- SrMg2P2O8 (space group R-3): r2SCAN (remark: doubtful) hole mass (harmonic mean over directions) 2.400 m_e
- SnCl2F (space group I4/mmm), 2 GPa: PBEsol (remark: doubtful) hole mass (harmonic mean over directions) 0.438 m_e
- Si2HCl5 (space group P21/c), +1.2% uniaxial strain along [001]: LDA hole mass (harmonic mean over directions) 3.294 m_e
- SrBi2O4 (space group C2/m), at 1 GPa: rev-vdW-DF2 (remark: doubtful) hole mass (harmonic mean over directions) 1.993 m_e
- InSnCrF6 (space group P3): r2SCAN+rVV10 (remark: doubtful) hole mass (harmonic mean over directions) 3.459 m_e, shear modulus (Hill average) 13.49 GPa, Young's modulus (Hill average) 34.21 GPa, elastic constant C11 63.20 GPa, elastic constant C12 38.17 GPa, elastic constant C13 13.01 GPa
- montroydite (mercury monoxide), uniaxial strain ε = -2.4% along [010]: MS1 hole mass (harmonic mean over directions) 1.230 m_e, median energy of the optical transitions 5.446 eV
- indium trifluoride (space group R-3c), (0001) biaxial strain, ε = -1%: LDA (remark: doubtful) hole mass (harmonic mean over directions) 3.344 m_e
- ScAl2BN4 (space group R3m): PBEsol hole mass (harmonic mean over directions) 0.744 m_e
- calcium pyroantimonate (space group P21): PBEsol (remark: doubtful) hole mass (harmonic mean over directions) 2.531 m_e
- Sr3MoO6 (space group P21/c), +1% biaxial strain in the (100) plane: r2SCAN (remark: doubtful) hole mass (harmonic mean over directions) 4.099 m_e
- SrAu2SnSe4 (space group I222): HLE17 hole mass (harmonic mean over directions) 0.767 m_e
- Na2PtS2 (space group Immm), under uniaxial strain of +1.6% in the [010] direction, other dimensions fixed: r2SCAN hole mass (harmonic mean over directions) 1.155 m_e, energy relative to the unstrained cell 1.235 meV/atom, uniaxial stress, positive in tension 1.333 GPa
- caesium uranate (space group Cmmm): PBEsol hole mass (harmonic mean over directions) 2.340 m_e, shear modulus (Hill average) 19.91 GPa, Young's modulus (Hill average) 50.77 GPa, Poisson's ratio (Hill average) 0.275, longitudinal speed of sound in a polycrystal 3.530 km/s
- SnReF6 (space group R-3), on the lattice of PbReF6: r2SCAN hole mass (harmonic mean over directions) 2.790 m_e, largest spin moment on one atom 2.425 μB
- Sr4ZnO5 (space group I4): r2SCAN (remark: doubtful) hole mass (harmonic mean over directions) 1.661 m_e
- LaLuSc2Se6 (space group P3m1): r2SCAN (remark: doubtful: the cell's symmetry or starting geometry may have kept it from a lower structure) hole mass (harmonic mean over directions) 0.313 m_e
- Li14P2N6O3 (space group P-3), (0001) biaxial strain, ε = +2.4%: PBEsol (remark: doubtful) hole mass (harmonic mean over directions) 2.599 m_e
- Rb2K2AgAuSb2 (space group Pm): r2SCAN (remark: doubtful) hole mass (harmonic mean over directions) 1.539 m_e
- rhombohedral perovskite BiAlO3, (10-10) biaxial strain, ε = -1%: r2SCAN (remark: doubtful) hole mass (harmonic mean over directions) 1.587 m_e
- Li4Ba2SrCaP4 (space group C2/m): PBEsol hole mass (harmonic mean over directions) 0.222 m_e
- cadmium metastannate (space group R-3c): LAK hole mass (harmonic mean over directions) 2.167 m_e, median energy of the optical transitions 9.165 eV
- carborundum (space group P3m1): rVV10 hole mass (harmonic mean over directions) 0.578 m_e; vs experimental value: SiC (phase not stated): hole mass = 1 m_e (mean value)
- Ba2Ni3O8 (space group C2/m): PBEsol (remark: doubtful: the gap is so narrow that the bands may be inverted) hole mass (harmonic mean over directions) 4.068 m_e
- cinnabar (HgS) (space group P3221), at 2 GPa: optPBE-vdW hole mass (harmonic mean over directions) 1.189 m_e